{"formula": "LiMg6ScO8", "sg": "P4/mmm", "xc": "hybrid DFT (HSE06)", "calculated bandgap energy [eV]": 6.0}
{"formula": "Ba3SnO4", "sg": "Pmn21", "xc": "hybrid DFT (HSE06)", "calculated smallest direct band-gap energy E_g,dir [eV]": 3.57}
{"formula": "Cu2SiTe2Se", "sg": "Cmc2_1", "case": "Ni in an interstitial position", "xc": "r2SCAN, against HSE06's band edges", "acceptor ionization energy [eV]": 0.87, "depth of the defect's deepest level from the nearer band edge [eV]": 0.14}
{"formula": "Ca6Sn2O", "sg": "Fm-3m", "xc": "DFT (r2SCAN)", "bulk modulus [GPa]": 44}
{"formula": "InRuO4", "sg": "P2/c", "case": "temperature: 1600", "xc": "PET-OMat, by classical dynamics", "mean α_L (300–1600 K) from uMLIP molecular dynamics [ppm/K]": 11.6}
{"formula": "anti-Th3P4-type Nd4Bi3", "xc": "DFT (r2SCAN)", "remark": "4f levels left out", "calculated bandgap energy [eV]": 0.0}
{"formula": "Be35TcO36", "sg": "P3m1", "xc": "DFT (r2SCAN)", "formation enthalpy [eV atom⁻¹]": -2.8}
{"formula": "Na2Ti2As2O", "sg": "I4/mmm", "xc": "DFT (r2SCAN)", "elongation of the equilibrium crystal habit": 1, "ECS flatness": 3, "surface area fraction of the dominant form on the equilibrium crystal shape [%]": 60, "Wulff-averaged surface energy [J/m2]": 0.544, "nanoparticle formation energy (size 5 nm) [eV atom⁻¹]": -1.341, "particle sphericity from the Wulff construction": 0.76}